First-principles data

Crystal & Case & Method & Remark & Stretched B-H bond length in the TS geometry (bond breaking) [Å] & Rigid-slab imaginary frequency at the first-order saddle point, given as a positive number [cm⁻¹] & net Bader charge of the adsorbate at the transition state [e] & ZPVE correction to the forward barrier height [eV] \\
\hline
the reaction BH3* → BH2* + H* on Ir(111) precovered with 21.3 B per nm² & 1.03 nm² cell & rev-vdW-DF2 & the surface itself rearranges; the layer rearranges into a higher form than its reference, and a lower one may exist; the search may have missed a lower arrangement of the layer & 1.63 & 679 & -0.28 & -0.08 \\